Simulation summary

zirconium mononitride in Immm, Hf-on-Zr substitution, under +3% of biaxial strain in the (110) plane, 25% Hf; PBEsol; unit-cell edge length a 3.141 Å; b lattice parameter 3.315 Å; c lattice constant 4.689 Å; average distance from the dopant site to its 6 nearest neighbors 2.291 Å; relative change in mean atomic volume -0.401 %